Calculated properties

* fluorite PtAl2(110) with a flat, clean surface, in-plane cell area 148 Å²: PBEsol + Boltzmann transport (remark: the same calculation in r2SCAN missed its lab check on pure metals) non-specularity 1 − p of electron scattering (0 if specular) 0.358, surface-scattering contribution to the resistivity–thickness product per surface, thick-film limit, averaged over current directions 5.19 μΩ cm nm, (ρ − ρ_bulk)·d per surface of a thick film, current parallel to [1-10] 4.07 μΩ cm nm, (ρ − ρ_bulk)·d per surface of a thick film, current parallel to [001] 6.33 μΩ cm nm, diffuse scattering fraction 1 - p before relaxation (0 for specular scattering) 0.284, dρ/d(1/t) per surface in the thick-film limit for specularity parameter p = 0 14.49 μΩ cm nm